According to r²SCAN, the Rh-Ir compound RhIr<sub>2</sub> in P-3m1, #164 has an imaginary part of the interband dielectric function at 0.5 eV of 119, an imaginary part of the interband dielectric function at 0.75 eV of 76, an imaginary part of the interband dielectric function at 1 eV of 51, an imaginary part of the interband dielectric function at 1.25 eV of 42, an imaginary part of the interband dielectric function at 1.5 eV of 40 and an imaginary part of the interband dielectric function at 2 eV of 36.

At the r²SCAN level, sodium cerium copper fluoride (Na<sub>2</sub>CeCuF<sub>8</sub>) in P-1, #2 shows a saturation magnetization of 0.073 T.